Simulation summary

When NiFeO(PO4) (C2/c, No. 15) (transition: Néel) is calculated with r²SCAN linear response, Monte Carlo, the Néel temperature by linear response is 298 K.
We ran r²SCANh on Zn2P2Se6 (R-3) and found that its volume is 24.0 Å³/atom.
When LiAgI2 (P4/mmm, No. 123) is calculated with HSE06, the theoretical least direct gap is 3.20 eV.
We ran PBE on LiBa2Si3 (Fmmm, No. 69) and found that its net moment is 0.00 μB/atom.
We ran r2SCAN on LiMgPtSb (F-43m, No. 216) and found that its density is 8.33 g/cm³, its cohesive energy is 3.37 eV/atom and its states at Fermi level is 0.13 per eV per atom.
When ScRh2Al (P4/mmm, No. 123) is calculated with r2SCAN, the net moment is 0.00 μB/atom.
We ran PBE on half-Heusler ScRhTe and found that its net moment is 0.00 μB/atom.
We ran r2SCAN on Li4Ni3F12 (R-3) and found that its density is 3.84 g/cm³, its energy above competing phases is 41 meV/atom and its cohesive energy is 4.13 eV/atom.
When GdPd2In (Fm-3m, No. 225) is calculated with PBE, the density is 10.02 g/cm³, the energy above competing phases is 20 meV/atom, the cohesive energy is 4.13 eV/atom and the states at Fermi level is 0.57 per eV per atom.
When PrMo2Si2C (P4/mmm, No. 123) is calculated with PBE, the bulk modulus is 171 GPa.
We ran r²SCAN+U on Rb2NiFeO4 (Pc, No. 7) and found that its largest atomic moment is 3.62 μB, its magnetisation is 0.17 T and its lead of parallel spins over the best other order is -340 meV per magnetic atom.
We ran HSE06+D3 on BaHfI6 (P312, No. 149) and found that its volume is 44.0 Å³/atom.
When LuCo4Ge2 (P42/mnm, No. 136) is calculated with r2SCAN, the density is 9.58 g/cm³, the energy above competing phases is 62 meV/atom, the cohesive energy is 4.72 eV/atom and the states at Fermi level is 0.61 per eV per atom.
We ran r²SCAN+U on NiF3 (C2/m, No. 12) and found that its density is 3.18 g/cm³ and its energy above competing phases is 27 meV/atom.
When AlVSi2O8 (C2, No. 5) is calculated with r²SCAN+U, the density is 2.09 g/cm³ and the energy above competing phases is 98 meV/atom.
When LaPdAl2 (Cmcm) is calculated with r2SCAN, the bulk modulus is 81 GPa.